Al2 Pt1 (Fm-3m), fluorite-type structure, in biaxial tension in (110), equal strains in the plane, free along its normal; r²SCAN (remark: past the first instability in r2SCAN); perpendicular strain ε⊥ at an in-plane biaxial strain of 4%: -5.4 %; perpendicular strain ε⊥ at an in-plane biaxial strain of 4.5%: -6.3 %; perpendicular strain ε⊥ at an in-plane biaxial strain of 5%: -7.3 %; perpendicular strain ε⊥ at an in-plane biaxial strain of 5.5%: -8.4 %; perpendicular strain ε⊥ at an in-plane biaxial strain of 6%: -9.7 %
sapphire (Al2O3), complex formed by aluminum-site zirconium and aluminum-site zirconium, charge +1, spin 1/2, about D3 symmetry, nucleus: O with 2 Al at 1.86 Å and 2 Zr at 2.16 Å, 2.16 Å from the atom with the most spin, mean of 3 alike; HSE; principal component of A(¹⁷O) with the smallest absolute value: -1.40 MHz; ¹⁷O principal hyperfine coupling constant (middle by magnitude): -2.00 MHz; principal component of A(¹⁷O) with the largest absolute value: -17.3 MHz; core-polarisation term of the isotropic ¹⁷O HFCC: 2.85 MHz
gas-phase dissociative ionization e⁻ + YCl3(PMe3) → YCl3⁺ + PMe3 + 2 e⁻; r2SCAN-D4//ωB97X-D3(BJ) (remark: not checked against measurements); 0 K thermochemical limit for the reaction: 11.81 eV
hydroxylated α-cristobalite SiO2(101) (single silanols, 4.9 OH/nm²), band of the Si-O stretch of O bonded to Ru and Si (mixed with the bend of CH bonded to two C and Ru; C-C stretch of CH bonded to two C and Ru; 2 modes per cell) at the reacting site before the step O-Ru(C5H5)* + H2O → O-Ru(OH)* + CpH (earlier: RuCp2 binds at O-H and loses Cp as CpH), 1.6 nm² cell; GGA-PBEsol (remark: not checked against measurements; rough, from few k-points); in-plane infrared intensity Ix + Iy per cell: 21 km/mol
wurtzite GaN (P63mc), Ta on Ga's site, charge +1, spin 1/2, about Cs symmetry, nucleus: Ga with 4 N at 1.93 to 1.97 Å, 3.28 Å from the atom with the most spin, mean of 2 alike; DD-PBE0 on HSE06 geometries; ⁶⁹Ga quadrupolar coupling constant CQ: 12.5 MHz; ∫(ρ↑ − ρ↓) dV over the atom's Voronoi cell: 0.008 electrons
Ge–Ge scission by HF in aqueous media (germanium modeled as the GeH2(GeH3)–GeH3 cluster), 4 further explicit waters, etchant at 1 mol/L, direct path with no adduct; LC-ωPBE-D3(BJ)/SMD//B3LYP-D4 (remark: this method missed its lab check; a structure keeps a stray imaginary mode; ωB97M-V's barriers for Ge and SiGe are far above those from measured etch rates); Δ‡G at 25 °C (greatest increase from the reactants or any preceding local minimum): 163.0 kJ/mol; base-10 logarithm of the per-bond Eyring rate in s⁻¹ at 25 °C and an etchant concentration of 1 mol L⁻¹: -15.8
amorphous In-Ga-O with In:Ga = 1:5, O atom (bonded to 1 In and 2 Ga; 3.04 Å from the defect) (the lower in shift of 2 such) at an O vacancy holding one H (charge -1; as H on metal; the missing O was bonded to 1 In and 2 Ga; nearest metals Ga at 1.4 Å, Ga at 1.6 Å, In at 2.4 Å, Ga at 2.8 Å and Ga at 3.4 Å); r²SCAN (remark: not checked against measurements; a learned potential made the glass; metals trap two of the electrons, and in HSE06 such forms are almost never as stable as charge +1; without the cell's charged background, about 0.2 eV higher per unit of positive charge; with the core hole its sign may differ); O 1s binding energy shift in the initial-state approximation, relative to the O mean in the pristine film: -0.15 eV; initial-state oxygen 1s core-electron binding energy minus that of the same atom without the defect: -0.14 eV
interstitial Si near the interface of SiO2 on Si(001) (model 3), 1.0 Å into the amorphous SiO2 from interface 1, bonded to 3 O at charge +2, bonded to 1 H + 3 Si at charge 0; r²SCAN (remark: one site in one model; one charge is only metastable; includes a wider rearrangement of the stack; the defect moves or rebonds away from this site; the same calculation in HSE06 missed its lab check); (+2/0) charge transition level above the Si VBM: -0.96 eV; (+1/0) charge transition level above the Si VBM: -1.35 eV
dissociation of adsorbed CH3C(O)CHCCH2 into adsorbed CH2CCHC(CH2)O and H on the Al/Ru-terminated RuAl(110) surface; RPBE//rev-vdW-DF2; intrinsic activation energy of the surface step, from the adsorbed reactant: 0.77 eV; Ea,app (from the gas-phase reactant): -0.97 eV
cubic BAs (F-43m), Be on B's site next to Si on As's site, charge 0, atom: As with 3 B at 2.05 to 2.09 Å and 1 Be at 2.11 Å, 2.1 Å from the defect; PBEsol ΔSCF on r2SCAN geometries (remark: such values missed their lab check; one k-point can split like atoms by about 0.3 eV); As 3d BE shift vs. pristine crystal: -0.62 eV
an extra Ga atom in amorphous Ga2O3, Fermi level at mid-gap; HSE06 on r2SCAN geometries (remark: not checked against measurements; a learned potential made the glass); thermodynamically stable charge state: 3 e
a bilayer of ZrSSe (Se-Zr-S from the bottom) on SnS2 in AbC CaB stacking, sites lettered from the bottom, anions in capitals, strained to a common lattice; HSE06-D3(BJ) on r2SCAN+rVV10 geometries (remark: not checked against measurements; sensitive to the layer spacing, which this method didn't relax); energy difference ΔE from the AbC AbC configuration: 130.32 meV per unit cell
F out-diffusion at the Al/Rh-terminated RhAl(110) surface, the most weakly bound atom of an adsorbed layer of 10.6 F atoms/nm² (8 per cell), with the others left on the surface, from its most stable site 2.15 to 4.3 Å deep to that on the surface; r2SCAN+rVV10 + harmonic transition-state theory on rescaled rev-vdW-DF2 geometries and vibrations (remark: not checked against measurements; the layer reconstructs the surface, and other reconstructions may be lower; metastable, as a structure with a displaced host atom lies over 1 eV lower); log₁₀(k/s⁻¹) at 200 °C: 11.1; log₁₀(k/s⁻¹) at 300 °C: 11.3; log₁₀(k/s⁻¹) at 400 °C: 11.5
Al(C2H5)2Br* splitting into Al(C2H5)Br* and C2H5* on the (110) facet of D0₂₃-ZrAl3, Al-terminated; rev-vdW-DF2 (remark: this method missed its lab check; no saddle, as the path falls straight to the products); Ea along the proposed path (from the adsorbed reactant): 0.02 eV; maximum energy along the proposed reaction path, relative to the gas-phase reactant: -1.67 eV
Au at the coincidence interface of Mo(110) with Ru(0001), substituting for Mo 1.2 Å from the interface plane, one solute atom per 1.05 nm², matched at 15:16 surface cells, rotated by 24.7°, Ru strained by 3% and 0.9%; r²SCAN (remark: not checked against measurements; an idealized interface, with no sites tried inside the Ru); energy change on moving the solute from a substitutional site in bulk Mo to the segregation site: -0.52 eV
bimolecular surface step between Ir(acac)* and O* on Ir(100) that yields Ir(CH3C(O)CHC(CH2)O)* + OH*, acac: acetylacetonate; harmonic transition-state theory on r2SCAN+rVV10//rev-vdW-DF2 (remark: the same calculation in rev-vdW-DF2 missed its lab check on barriers); log10 of the forward rate constant in site⁻¹ s⁻¹ at 200 °C and unit coverages: 3.7; log10 of the forward rate constant in site⁻¹ s⁻¹ at 300 °C and unit coverages: 5.2; log10 of the forward rate constant in site⁻¹ s⁻¹ at 400 °C and unit coverages: 6.3; log10 of the reverse reaction rate per site in s⁻¹ at unit coverages and 300 °C: -0.4
O at an interstitial site in low-density amorphous InGaZnO4, ρ = 5.24 g cm⁻³, at a site where it rests at charge 0 as a peroxide ion, with O bonded to Zn at 1.96 Å, Zn at 2.10 Å, In at 2.23 Å, and O bonded to Zn at 2.01 Å, In at 2.32 Å; HISS (remark: a learned potential made the glass; not checked against measurements, and a related check on crystals missed; a single hole may be bound too weakly; one site in one model; a lower form exists); (1−/2−) level's depth below the conduction band minimum: 1.68 eV; (1−/2−) level relative to the valence band maximum: 1.85 eV
Hf2Si2O5N2 in the amorphous state, one triplet O2 molecule; transition-state theory on r2SCAN on r2SCAN+rVV10 geometries (remark: not checked against measurements; a learned potential made the glass; the search can miss sites where the gas takes an electron or reacts; for the intact gas, which may also react with the glass; may be too low, as a cell with no path isn't counted; uncertain by an order of magnitude or more; a real film may be far more permeable; in some cells what the saddle joins is unconfirmed, or the gas is partly an ion, which semilocal DFT favours, or some of the gas's spin passes to the glass, or the top is approximate, as no saddle converged); log10 permeability in mol/(m s Pa) at 25 °C (dilute-gas limit, median of 4 cells): -62.0; log10 permeability in mol/(m s Pa) at 200 °C (dilute-gas limit, median of 4 cells): -45.0; log10 permeability in mol/(m s Pa) at 400 °C (dilute-gas limit, median of 4 cells): -36.3; log10 permeability in mol/(m s Pa) at 900 °C (dilute-gas limit, median of 4 cells): -27.4
a-SiC:H with 42 at.% H (modeled as Si40C44H60), reaction Si-Si + CH3OH → Si-OCH3 + H-Si of one molecule with one Si-Si bond, at one 2.47 Å bond picked as typical, with the attacked Si bonded to 3 C and 1 Si, and the leaving Si to 3 C and 1 Si at angles of 94°, 119° and 126° to the bond, with the molecule beside it, before it reacts; r2SCAN+rVV10 (remark: the glass is a bond-switching model); Si–Si distance between the attacked center and the leaving atom: 2.51 Å; interatomic distance from the attacked Si center to the O of the reacting molecule: 3.11 Å; d(O_molecule–H_transferred): 0.97 Å; Si(leaving)–H(transferred) distance: 3.02 Å
monoclinic HfO2 (P21/c), Mg on Hf's site next to W on Hf's site, charge -1, spin 1/2, about C1 symmetry; PBEsol on HSE06 geometries; total hafnium spin population: 0.06 electrons; total magnesium spin population: 0.00 electrons; total oxygen spin population: 0.25 electrons; total tungsten spin population: 0.69 electrons
polar Pca2₁ Hf0.5Zr0.5O2 with cation-site fractions of 6.25% Al and 6.25% Ta, (001) film at 0% biaxial strain, one quasi-random Hf14Zr14Al2Ta2O64 cell, uniform polarization reversal with oxygen crossing the cation planes, through Pbcm; r2SCAN+rVV10 (remark: this method missed its lab check; real films switch at far lower fields); forward intrinsic coercive field (maximum-slope estimate from the switching path): 15.4 MV/cm; ideal coercive field from the steepest point of the switching energy profile, backward: 16.4 MV/cm
PSG with a cation fraction P/(P + Si) of 1/9 (model Si32P4O74), reaction Si-O + CH3OH → Si-OCH3 + H-O of one molecule with one Si-O bond, at one 1.62 Å bond picked as typical, with the attacked Si bonded to 4 O, and the leaving O to 2 Si at an angle of 131° to the bond; r2SCAN on r2SCAN+rVV10 geometries (remark: not checked against measurements; the glass is a bond-switching model); E(pre-reaction complex) − E(empty glass) − E(free molecule): 0.05 eV
a Mo vacancy near the interface of amorphous SiO2 on monolayer MoS2, 3.1 Å into the monolayer MoS2 from interface 1, at a site bonded to 6 S; TASK (remark: one site in one model; includes a wider rearrangement of the stack; the carrier is trapped on other atoms nearby; a broken-symmetry spin state; the same calculation in HSE06 missed its lab check); defect effective U parameter centered on charge state 0: 1.43 eV; defect effective U parameter centered on charge state -1: 0.19 eV
ruthenocene adsorbed on clean GaP(110), coverage 0.80 per nm², intact; r2SCAN+rVV10 (remark: this method missed its lab check); E_slab+ads − E_slab − E_ads,free: -0.70 eV
Rh/Zr(0001) (single adatom); GGA-PBEsol (remark: the adatom is metastable, as it's lower once it enters or rearranges the surface); distance to the closest Zr atom at the energetically most favorable site: 2.51 Å; vertical adatom height in the most favourable adsorption site, referenced to the clean surface's outermost atom: 1.68 Å; adatom spin moment magnitude (Hirshfeld) at the preferred adsorption site: 0.00 Bohr magnetons
breaking of the Ge-O bond in a cluster model of GeO2, Ge(OH)3-OGe(OH)3, on reaction with F⁻ in the aqueous phase, 4 further explicit waters, etchant at 1 mol/L, associative path; PBE0-D3(BJ)/SMD//B3LYP-D4 (remark: this method missed its lab check; the change with temperature is unreliable); base-10 logarithm of the per-bond Eyring rate in s⁻¹ at 80 °C and an etchant concentration of 1 mol L⁻¹: 4.3
a-In–Ga–Zn–O with cation ratio In:Ga:Zn = 3:2:1, O atom (bonded to 1 In and 1 Ga; to 2 In and 1 Ga without the defect; 1.60 Å from the defect) at interstitial H (charge -1; as a hydroxyl; nearest metals Ga at 2.3 Å, Ga at 2.5 Å, In at 2.6 Å, In at 3.1 Å and In at 3.2 Å); r²SCAN (remark: such values missed their lab check; a learned potential made the glass; metals trap two of the electrons, and in HSE06 such forms are almost never as stable as charge +1; includes a lasting rearrangement of the glass); oxygen-17 quadrupolar coupling C_Q: 4.42 MHz; quadrupolar asymmetry: 0.56
reaction between H2O2 and In(OH)2(OInF2(H2O))(H2O) in water yielding InF2(OOH)(H2O) and In(OH)3(H2O), undissociated molecules at 1 mol/L in pure water, no explicit solvent; PBE0-D3(BJ)/SMD//B3LYP-D4 (remark: checked against only a few measurements); free energy of reaction ΔGr (T = 25 °C): 57.9 kJ/mol
reaction Si2H6* → 2 SiH3* on Ni-terminated δ-Ni2Si(100) (axes b < a < c) precovered with 2.9 PF3 per nm², 1.05 nm² cell; r2SCAN+rVV10//rev-vdW-DF2 (remark: the same calculation in rev-vdW-DF2 missed its lab check on clean surfaces' barriers; the barrier may be too high, as the path starts above the reactants' lowest state; the saddle has no imaginary mode on a rigid slab; the layer rearranges into a higher form than its reference, and a lower one may exist; the barrier may be too low, as DFT didn't follow the whole path; the clean surface was searched harder than the layer; an earlier saddle may be higher); ΔEa,app (covered − clean), with gas-phase reference states: 0.28 eV
near-interfacial V_O in model 2 of an amorphous HfO2/SiO2 bilayer, both layers amorphous, 2.6 Å into the amorphous HfO2 from interface 1, total charge 0, reaction: the O vacancy + H2 → 2 H on its cations; r2SCAN+rVV10 (remark: one path at one site in one model; the products have a lower arrangement; not checked against measurements); energy of the transition state relative to the final state: 2.41 eV; energy difference between final and initial states, E_f − Ei: -1.78 eV
CHCCHCCO on Rh(100); detailed balance with unit sticking on optB88-vdW//rev-vdW-DF2 (remark: the same calculation in rev-vdW-DF2 missed its lab check on binding energies); common logarithm of the desorption rate coefficient k_des in s⁻¹ at 200 °C: -39.3; common logarithm of the desorption rate coefficient k_des in s⁻¹ at 300 °C: -28.9; common logarithm of the desorption rate coefficient k_des in s⁻¹ at 400 °C: -21.7
CH3CHI on the (110) surface of molybdenum precovered with 10.7 CO species per nm², 1.12 nm² cell; rev-vdW-DF2 (remark: the layer rearranges into a higher form than its reference, and a lower one may exist; an adsorbed state may be short-lived); Bader charge on the adsorbate (net): -0.07 e; work function change upon adsorption, ΔΦ: -0.57 eV; highest unscaled harmonic adsorbate frequency ω_max: 3114 cm^-1